Crystal	Symmetry	Functional	Calculated smallest direct gap [eV]
ZrS$_2$	P2$_1$/c	PBE0@PBE	2.580